First-principles data

We ran HSE06 on CrPtGa in P3m1 (remark: doubtful: the cell is unstable against strain in DFT) and found that its bulk modulus is 142 GPa.
When Zr3AlSe in Cmcm is calculated with r2SCAN, the bulk modulus is 110 GPa.
We ran r2SCAN on MnNi2In3 in P4/mmm and found that its bulk modulus is 104 GPa.
When Mg2AgAuSe4 in Cmmm is calculated with MACE-MPA-0 (machine-learned potential), the bulk modulus is 51 GPa.